## near-interfacial V_O defect with one H atom added, a-HfO₂ on a-In₃GaZn₂O₈, 0.5 Å into the amorphous In3GaZn2O8 from interface 1
r2SCAN meta-GGA results
remark: one site in one model; a lower structure may be missing; the passivant doesn't stay bonded at the defect; not checked against measurements
binding energy (positive if bound) relative to interstitial H 6.3 Å into the amorphous In3GaZn2O8 (Fermi level at the VBM of amorphous In3GaZn2O8): -0.33 eV
binding energy (positive if bound) relative to interstitial H 6.3 Å into the amorphous In3GaZn2O8 (Fermi level at mid-gap of amorphous In3GaZn2O8): -0.33 eV